Calculated properties

AgAl3O5 in C2/m by the learned potential PET-MAD, at its own relaxed structure and not DFT's => volume in a learned potential, at its own relaxed structure 9.90 Å³ per atom, formation energy in a learned potential, at its own relaxed structures -2.744 eV per atom, energy above rivals in a learned potential, at its own relaxed structures 61 meV per atom
Ta2Os3In in P-3m1 by r²SCAN => volume 16.1 Å³ per atom
rock salt CaSe in Fm-3m by r²SCAN => density 3.78 g/cm³, energy above competing phases -388 meV/atom, cohesive energy 4.63 eV/atom [observed: density 3.8 g/cm³ (cubic, 298 K), cohesive energy 191 kcal/mol, or 4.14 eV per atom (298 K)]
ordered TaMo2Ga0.75Al0.25B4 in Pmmm by r²SCAN => net moment 0.00 μB per atom
Ga2SnVO4 in C2/m by r2SCAN+U+rVV10 => energy of formation -1.84 eV per atom
CsNa2YBi2 in P-3m1 by r²SCAN => net moment 0.00 μB per atom
ScIr2 in P63/mmc by r²SCAN => shear modulus 79 GPa, Young's modulus 213 GPa
MgNiFe2Mo2O8 in C2/m by r2SCAN+U => magnetisation with spins free to turn 0.32 T, net moment per magnetic atom with spins free to turn 0.86 μB